Simulation summary

* Pd₃NiGa₄ in R3: MS0 density of states within about 0.4 eV of the Fermi energy 0.301 states/eV per atom
* Pd₄Ag₃Te in I4/mmm, point defect Ag_{Pd}×, 32 atoms per supercell: r2SCAN meta-GGA density of states within about 0.4 eV of the Fermi energy 0.412 states/eV per atom
* V₅Se₄ in I4/m, point defect Ag_{V} (12-fold site), 1-in-15 replacement: HSE12s density of states within about 0.4 eV of the Fermi energy 0.441 states/eV per atom
* CoAl7 in P2/m: DFT (PBEsol) density of states within about 0.4 eV of the Fermi energy 0.468 states/eV per atom
* Ca₂CoSn₈ in P4/mmm, point defect V_{Sn}× (site 2 of 3), 33 atoms per supercell: vdW-DF3-opt1 density of states within about 0.4 eV of the Fermi energy 0.521 states/eV per atom
* A15 Fe in Pm3̄n, point defect V_{Fe}× (14-fold site), 32 atoms per supercell: r2SCAN meta-GGA density of states within about 0.4 eV of the Fermi energy 0.649 states/eV per atom, electron spin polarization in an energy window around EF -61.54 %, total magnetization of the cell 84.7 Bohr magnetons, highest spin magnetic moment among all atomic sites 2.996 Bohr magnetons
* Nb₃Mo₃CoAl in R3: r2SCAN meta-GGA density of states within about 0.4 eV of the Fermi energy 0.820 states/eV per atom, electron spin polarization in an energy window around EF 9.91 %, highest spin magnetic moment among all atomic sites 1.694 Bohr magnetons
* Sc₂Fe₃Ir in R3̄m, point defect V_{Sc}×, 24 atoms per supercell: MVS density of states within about 0.4 eV of the Fermi energy 0.693 states/eV per atom, electron spin polarization in an energy window around EF -47.62 %, total magnetization of the cell 28.19 Bohr magnetons, highest spin magnetic moment among all atomic sites 2.825 Bohr magnetons
* Mg₄Au₂Sn in R3̄m, point defect In_{Sn}, 1-in-4 replacement: DFT-LDA density of states within about 0.4 eV of the Fermi energy 0.332 states/eV per atom
* Ba₆O₅F in C2/m, point defect P_{O} (site 2 of 3), 1-in-15 replacement: HISS density of states within about 0.4 eV of the Fermi energy 0.146 states/eV per atom
* CaMg6Cu6 in P6/mmm, neutral Cu vacancy, 39-atom cell: HSE06 hybrid DFT density of states within about 0.4 eV of the Fermi energy 0.333 states/eV per atom
* RhAuCu₄ in F4̄3m, point defect Au_{Cu}×, 24 atoms per supercell: DFT (PBEsol) density of states within about 0.4 eV of the Fermi energy 0.467 states/eV per atom
* CaMg11Pd in C2/m, Cd substituting for Mg (next to 10 Mg), 9.09% Cd: DFT (PBEsol) density of states within about 0.4 eV of the Fermi energy 0.461 states/eV per atom
* GeSi₁₁C₂ in Cm, point defect N_{C} (site 1 of 2), 1-in-6 replacement: DFT (PBEsol) (remark: doubtful: the cell isn't fully relaxed) density of states within about 0.4 eV of the Fermi energy 0.096 states/eV per atom
* Y₃Ni₂AuIn₃ in P31m: DFT (PBEsol) density of states within about 0.4 eV of the Fermi energy 0.607 states/eV per atom
* Ti₅Ge₂Sb in I4/mcm, point defect V_{Sb}×, 32 atoms per supercell: r2SCAN meta-GGA density of states within about 0.4 eV of the Fermi energy 1.064 states/eV per atom
* Sc₄CuTe in P2₁/m: MGGAC density of states within about 0.4 eV of the Fermi energy 0.869 states/eV per atom
* PdTa₂Te₆ in C2/m, point defect V_{Te}× (site 1 of 3), 27 atoms per supercell: r2SCAN+rVV10 density of states within about 0.4 eV of the Fermi energy 0.376 states/eV per atom
* Y₃PdAg₂ in P3̄m1, point defect Li_{Pd}, 1-in-6 replacement: r2SCAN meta-GGA density of states within about 0.4 eV of the Fermi energy 0.658 states/eV per atom
* In₃Se₄ in R3̄m, point defect Pd_{In} (3-fold site), 1-in-12 replacement: r2SCAN meta-GGA density of states within about 0.4 eV of the Fermi energy 0.204 states/eV per atom
* Nb3W6TaMo2 in Immm: DFT-LDA density of states within about 0.4 eV of the Fermi energy 0.483 states/eV per atom
* RhCo₇ in Fm3̄m, point defect Mn_{Rh}, 1-in-4 replacement: DFT (PBEsol) density of states within about 0.4 eV of the Fermi energy 1.295 states/eV per atom, electron spin polarization in an energy window around EF -39.49 %
* Y2Co3Rh in R-3m: DFT (PBEsol) (remark: not the ground state) density of states within about 0.4 eV of the Fermi energy 1.136 states/eV per atom, electron spin polarization in an energy window around EF -33.92 %, modulus of rigidity (Hill average) 45.58 GPa, Hill Young's modulus EH 120.8 GPa, c11 197.1 GPa, c12 108.4 GPa
* Mo₃Cr₁₃ in Amm2, vanadium replacing Cr (site 3 of 7), 1-in-26 replacement: DFT-LDA density of states within about 0.4 eV of the Fermi energy 0.861 states/eV per atom